{"formula": "ferroelectric orthorhombic HfO₂", "case": "Hᵢ-Ta_Hf, energetically preferred configuration in each charge state", "xc": "r2SCAN", "remark": "the pair may not be bound; not checked against measurements", "lowest principal value of the defect elastic dipole, q = +2, Fermi energy at the valence-band maximum (expansion positive) [eV]": -8.1, "elastic dipole P_mid (intermediate eigenvalue, positive for outward expansion of the crystal), charge +2, EF = VBM [eV]": -1.2, "largest principal value of the elastic dipole tensor in charge state +2 with the Fermi level at the VBM (positive for lattice expansion) [eV]": 3.5}
{"formula": "zinc-blende ZnSe", "sg": "F-43m", "case": "vacancy of Zn, in its lowest form at each charge", "xc": "HSEsol", "remark": "not checked against measurements", "lowest eigenvalue of the elastic dipole tensor in charge state 0 (positive for lattice expansion) [eV]": -4.6, "intermediate principal elastic dipole component, charge 0 (sign convention: positive = expansive) [eV]": 0.6, "largest eigenvalue of the defect force-dipole tensor at charge 0 (positive when the defect expands the lattice) [eV]": 2.6}
{"formula": "4H-SiC", "case": "B_C-As_Si, energetically preferred configuration in each charge state", "xc": "HSE06", "remark": "not checked against measurements", "lowest principal value of the defect elastic dipole, q = +1, Fermi energy at the valence-band maximum (expansion positive) [eV]": 5.0, "elastic dipole P_mid (intermediate eigenvalue, positive for outward expansion of the crystal), charge +1, EF = VBM [eV]": 9.4, "largest principal value of the elastic dipole tensor in charge state +1 with the Fermi level at the VBM (positive for lattice expansion) [eV]": 13.6}
{"formula": "zinc-blende GaP", "sg": "F-43m", "case": "Mg on Ga's site next to O on P's site, in its lowest form at each charge", "xc": "DD-r²SCAN", "remark": "not checked against measurements", "lowest eigenvalue of the elastic dipole tensor in charge state 0 (positive for lattice expansion) [eV]": -8.0, "intermediate principal elastic dipole component, charge 0 (sign convention: positive = expansive) [eV]": -8.0, "largest eigenvalue of the defect force-dipole tensor at charge 0 (positive when the defect expands the lattice) [eV]": -6.2}
{"formula": "hexagonal La₂O₃", "sg": "P3̄m1", "case": "Y_La-Si_La, energetically preferred configuration in each charge state", "xc": "HSE06", "remark": "not checked against measurements", "lowest principal value of the defect elastic dipole, q = +1, Fermi energy at the valence-band maximum (expansion positive) [eV]": -17.5, "elastic dipole P_mid (intermediate eigenvalue, positive for outward expansion of the crystal), charge +1, EF = VBM [eV]": -15.4, "largest principal value of the elastic dipole tensor in charge state +1 with the Fermi level at the VBM (positive for lattice expansion) [eV]": 2.9}
{"formula": "monoclinic ZrO₂", "sg": "P2₁/c", "case": "Ga_Zr-F_O, energetically preferred configuration in each charge state", "xc": "r2SCAN", "remark": "not checked against measurements", "lowest eigenvalue of the elastic dipole tensor in charge state 0 (positive for lattice expansion) [eV]": -7.4, "intermediate principal elastic dipole component, charge 0 (sign convention: positive = expansive) [eV]": -2.3, "largest eigenvalue of the defect force-dipole tensor at charge 0 (positive when the defect expands the lattice) [eV]": 2.1}
{"formula": "wurtzite AlN", "sg": "P63mc", "case": "O on N's site next to Ti on Al's site, in its lowest form at each charge", "xc": "r2SCAN", "remark": "not checked against measurements", "lowest principal value of the defect elastic dipole, q = +1, Fermi energy at the valence-band maximum (expansion positive) [eV]": 3.0, "elastic dipole P_mid (intermediate eigenvalue, positive for outward expansion of the crystal), charge +1, EF = VBM [eV]": 4.2, "largest principal value of the elastic dipole tensor in charge state +1 with the Fermi level at the VBM (positive for lattice expansion) [eV]": 6.5}
{"formula": "rock-salt TaC", "case": "S_Ta", "xc": "RPBE", "remark": "not checked against measurements", "lowest principal value of the force dipole tensor (positive when it dilates the crystal) [eV]": -1.1, "second-largest principal component of the elastic dipole tensor (positive if the defect expands the lattice) [eV]": -1.1, "largest principal value of the elastic dipole tensor (positive for lattice expansion) [eV]": 2.5}
{"formula": "HfSiO₄", "sg": "I4₁/amd", "case": "Hᵢ-Al_Si, energetically preferred configuration in each charge state", "xc": "DD-r²SCAN", "remark": "the pair may not be bound; not checked against measurements", "lowest principal value of the defect elastic dipole, q = -2, Fermi energy at the valence-band maximum (expansion positive) [eV]": 6.8, "elastic dipole P_mid (intermediate eigenvalue, positive for outward expansion of the crystal), charge -2, EF = VBM [eV]": 11.0, "largest principal value of the elastic dipole tensor in charge state -2 with the Fermi level at the VBM (positive for lattice expansion) [eV]": 28.1}
{"formula": "corundum (Al₂O₃)", "case": "Cl_O-C_Al, energetically preferred configuration in each charge state", "xc": "DD-r²SCAN", "remark": "not checked against measurements", "lowest eigenvalue of the elastic dipole tensor in charge state 0 (positive for lattice expansion) [eV]": 14.9, "intermediate principal elastic dipole component, charge 0 (sign convention: positive = expansive) [eV]": 18.5, "largest eigenvalue of the defect force-dipole tensor at charge 0 (positive when the defect expands the lattice) [eV]": 26.5}
{"formula": "c-In₂O₃", "case": "Ti_In-N_O, energetically preferred configuration in each charge state", "xc": "r2SCAN", "remark": "not checked against measurements", "lowest eigenvalue of the elastic dipole tensor in charge state 0 (positive for lattice expansion) [eV]": -7.2, "intermediate principal elastic dipole component, charge 0 (sign convention: positive = expansive) [eV]": -6.8, "largest eigenvalue of the defect force-dipole tensor at charge 0 (positive when the defect expands the lattice) [eV]": -6.2}
{"formula": "quartz (SiO₂)", "sg": "P3₂21", "case": "Ga_Si-As_Si, energetically preferred configuration in each charge state", "xc": "r2SCAN", "remark": "not checked against measurements", "lowest eigenvalue of the elastic dipole tensor in charge state 0 (positive for lattice expansion) [eV]": -1.1, "intermediate principal elastic dipole component, charge 0 (sign convention: positive = expansive) [eV]": 1.6, "largest eigenvalue of the defect force-dipole tensor at charge 0 (positive when the defect expands the lattice) [eV]": 3.7}
{"formula": "ordered Hf₀.₅Zr₀.₅O₂", "sg": "Pc", "case": "V_O-Y_Zr, ordered alloy, lowest-energy configuration for each charge state", "xc": "HSE06", "remark": "the supercell may bias an open shell's anisotropy; not checked against measurements", "lowest eigenvalue of the elastic dipole tensor in charge state 0 (positive for lattice expansion) [eV]": 3.4, "intermediate principal elastic dipole component, charge 0 (sign convention: positive = expansive) [eV]": 4.5, "largest eigenvalue of the defect force-dipole tensor at charge 0 (positive when the defect expands the lattice) [eV]": 7.4}
{"formula": "zinc-blende BN", "case": "S_N-O_N, energetically preferred configuration in each charge state", "xc": "DD-r²SCAN", "remark": "not checked against measurements", "lowest eigenvalue of the elastic dipole tensor in charge state 0 (positive for lattice expansion) [eV]": 11.9, "intermediate principal elastic dipole component, charge 0 (sign convention: positive = expansive) [eV]": 27.5, "largest eigenvalue of the defect force-dipole tensor at charge 0 (positive when the defect expands the lattice) [eV]": 60.7}
{"formula": "cubic BAs", "sg": "F4̄3m", "case": "C_As-Be_B, energetically preferred configuration in each charge state", "xc": "HSE06", "remark": "the pair may not be bound; not checked against measurements", "lowest principal value of the defect elastic dipole, q = -2, Fermi energy at the valence-band maximum (expansion positive) [eV]": -10.9, "elastic dipole P_mid (intermediate eigenvalue, positive for outward expansion of the crystal), charge -2, EF = VBM [eV]": -10.9, "largest principal value of the elastic dipole tensor in charge state -2 with the Fermi level at the VBM (positive for lattice expansion) [eV]": -7.6}
{"formula": "CaF₂", "sg": "Fm3̄m", "case": "V_F-O_F, energetically preferred configuration in each charge state", "xc": "HSE06", "remark": "the supercell may bias an open shell's anisotropy; not checked against measurements", "lowest principal value of the defect elastic dipole, q = +1, Fermi energy at the valence-band maximum (expansion positive) [eV]": 1.0, "elastic dipole P_mid (intermediate eigenvalue, positive for outward expansion of the crystal), charge +1, EF = VBM [eV]": 1.8, "largest principal value of the elastic dipole tensor in charge state +1 with the Fermi level at the VBM (positive for lattice expansion) [eV]": 1.8}
{"formula": "zinc-blende GaSb", "sg": "F4̄3m", "case": "V_Ga-B_Ga, in the most stable geometry along its diffusion pathway", "xc": "r2SCAN", "remark": "not checked against measurements", "lowest principal value of the defect elastic dipole, q = -3, Fermi energy at the valence-band maximum (expansion positive) [eV]": -15.4, "elastic dipole P_mid (intermediate eigenvalue, positive for outward expansion of the crystal), charge -3, EF = VBM [eV]": -15.1, "largest principal value of the elastic dipole tensor in charge state -3 with the Fermi level at the VBM (positive for lattice expansion) [eV]": -13.1}
{"formula": "bcc Ta", "case": "V_Ta-Ge_Ta, in the most stable geometry along its diffusion pathway", "xc": "r2SCAN", "remark": "the same calculation in PBEsol missed its lab check", "lowest principal value of the force dipole tensor (positive when it dilates the crystal) [eV]": -15.0, "second-largest principal component of the elastic dipole tensor (positive if the defect expands the lattice) [eV]": -15.0, "largest principal value of the elastic dipole tensor (positive for lattice expansion) [eV]": -14.4}
{"formula": "CuAu-I ordered In₀.₅Ga₀.₅As", "case": "V_Ga-S_As, ordered alloy, lowest-energy configuration for each charge state", "xc": "HSE06", "remark": "not checked against measurements", "lowest principal value of the defect elastic dipole, q = -1, Fermi energy at the valence-band maximum (expansion positive) [eV]": -8.9, "elastic dipole P_mid (intermediate eigenvalue, positive for outward expansion of the crystal), charge -1, EF = VBM [eV]": -5.7, "largest principal value of the elastic dipole tensor in charge state -1 with the Fermi level at the VBM (positive for lattice expansion) [eV]": -1.3}
{"formula": "diamond-cubic Ge", "case": "In_Ge-As_Ge, energetically preferred configuration in each charge state", "xc": "HSE06", "lowest eigenvalue of the elastic dipole tensor in charge state 0 (positive for lattice expansion) [eV]": 4.9, "intermediate principal elastic dipole component, charge 0 (sign convention: positive = expansive) [eV]": 5.5, "largest eigenvalue of the defect force-dipole tensor at charge 0 (positive when the defect expands the lattice) [eV]": 5.5}
{"formula": "Ag", "sg": "Fm3̄m", "case": "V_Ag-In_Ag, in the most stable geometry along its diffusion pathway", "xc": "RPBE", "remark": "a rival form or path lies close; the same calculation in PBEsol missed its lab check", "lowest principal value of the force dipole tensor (positive when it dilates the crystal) [eV]": -0.4, "second-largest principal component of the elastic dipole tensor (positive if the defect expands the lattice) [eV]": -0.4, "largest principal value of the elastic dipole tensor (positive for lattice expansion) [eV]": 0.1}
{"formula": "rutile SnO₂", "case": "V_Sn-Zr_Sn, in the most stable geometry along its diffusion pathway", "xc": "r2SCAN", "remark": "not checked against measurements", "lowest principal value of the defect elastic dipole, q = -4, Fermi energy at the valence-band maximum (expansion positive) [eV]": 14.4, "elastic dipole P_mid (intermediate eigenvalue, positive for outward expansion of the crystal), charge -4, EF = VBM [eV]": 19.5, "largest principal value of the elastic dipole tensor in charge state -4 with the Fermi level at the VBM (positive for lattice expansion) [eV]": 20.3}
{"formula": "C", "sg": "Fd-3m", "case": "Sn on C's site next to a vacancy of C, in its lowest form at each charge", "xc": "r2SCAN", "lowest principal value of the defect elastic dipole, q = -2, Fermi energy at the valence-band maximum (expansion positive) [eV]": 1.5, "elastic dipole P_mid (intermediate eigenvalue, positive for outward expansion of the crystal), charge -2, EF = VBM [eV]": 48.0, "largest principal value of the elastic dipole tensor in charge state -2 with the Fermi level at the VBM (positive for lattice expansion) [eV]": 48.0}
{"formula": "zinc-blende GaAs", "sg": "F-43m", "case": "Fe on Ga's site next to a vacancy of Ga, in the lowest form on its migration path", "xc": "DD-r²SCAN", "remark": "the same calculation in r2SCAN missed its lab check", "lowest principal value of the defect elastic dipole, q = -3, Fermi energy at the valence-band maximum (expansion positive) [eV]": -7.1, "elastic dipole P_mid (intermediate eigenvalue, positive for outward expansion of the crystal), charge -3, EF = VBM [eV]": -5.5, "largest principal value of the elastic dipole tensor in charge state -3 with the Fermi level at the VBM (positive for lattice expansion) [eV]": -4.7}